When the dissociation of adsorbed AlH$_{3}$ into adsorbed AlH$_{2}$ and H on the Al/Rh-terminated RhAl(110) surface is calculated with RPBE//rev-vdW-DF2, the activation barrier relative to the adsorbed reactant is 0.04 eV and the transition-state energy referenced to the vapour-phase reactant is -2.71 eV.
We ran RPBE//rev-vdW-DF2 on the dissociation step *RuO(C$_{6}$H$_{6}$) → *RuO + *C$_{6}$H$_{6}$ on the (10-15) facet of Ru (remark: a bond is so stretched that an adsorbate may be little more than its pieces) and found that its activation barrier relative to the adsorbed reactant is 0.32 eV.
When the reaction SiCH3* → CH3* + Si* on Si-terminated C49-TiSi2(021) (axes a < c < b) is calculated with RPBE//rev-vdW-DF2, the activation barrier relative to the adsorbed reactant is 1.60 eV.
We ran RPBE//rev-vdW-DF2 on the surface reaction WO$_{2}$Br_ads → WO$_{2}$_ads + Br_ads on single-crystal W(110) (remark: an earlier saddle may be higher) and found that its activation barrier relative to the adsorbed reactant is 0.59 eV.
When the surface reaction BBB_ads → B2_ads + B_ads on single-crystal Rh(111) is calculated with RPBE//rev-vdW-DF2, the activation barrier relative to the adsorbed reactant is 0.62 eV.
When the ligand dissociation step Al(CH$_{3}$CH(CH$_{2}$)CH$_{3}$)Br_ads → AlBr_ads + CH$_{3}$CH(CH$_{2}$)CH$_{3}$_ads on the Al-terminated Al$_{3}$Ti(110) slab is calculated with r2SCAN+rVV10//rev-vdW-DF2 (remark: the same calculation in rev-vdW-DF2 missed its lab check; the top lies below the separated reactants or products), the activation barrier relative to the adsorbed reactant is 0.43 eV.
We ran optB88-vdW//rev-vdW-DF2 on the reaction AlCl3* → AlCl2* + Cl* on Cu(111) (remark: the same calculation in rev-vdW-DF2 missed its lab check) and found that its activation barrier relative to the adsorbed reactant is 0.24 eV and its transition-state energy referenced to the vapour-phase reactant is -1.10 eV.
When the reaction Mo(CH2CHCH2)Cp(CO)2* → Mo(CH2CHCH2)Cp(CO)* + CO* on Mo(110) is calculated with RPBE//rev-vdW-DF2 (remark: it probably has a faster way to split), the activation barrier relative to the adsorbed reactant is 0.40 eV and the transition-state energy referenced to the vapour-phase reactant is -1.93 eV.
When the elementary step SiBrI$_{2}$* + * → SiI$_{2}$* + Br* on tetragonal WSi$_{2}$(112) with Si termination is calculated with r2SCAN+rVV10//rev-vdW-DF2 (remark: the same calculation in rev-vdW-DF2 missed its lab check; the saddle has no imaginary mode on a rigid slab), the activation barrier relative to the adsorbed reactant is 0.11 eV.
When the reaction CH3CH2CH3* → CH3CH2CH2* + H* on Ni(111) is calculated with optB88-vdW//rev-vdW-DF2 (remark: the same calculation in rev-vdW-DF2 missed its lab check), the activation barrier relative to the adsorbed reactant is 0.84 eV and the transition-state energy referenced to the vapour-phase reactant is 0.40 eV.
When CHNH* → CH* + NH* on Al-terminated θ-CuAl$_{2}$(001) is calculated with r2SCAN+rVV10//rev-vdW-DF2 (remark: the same calculation in rev-vdW-DF2 missed its lab check), the activation barrier relative to the adsorbed reactant is 1.08 eV.
We ran rev-vdW-DF2 on the dissociation of adsorbed C$_{2}$H$_{4}$ into adsorbed CH$_{2}$CH and H on the Co/Si-terminated CoSi(100) surface (remark: this method missed its lab check) and found that its activation barrier relative to the adsorbed reactant is 1.07 eV and its transition-state energy referenced to the vapour-phase reactant is -0.26 eV.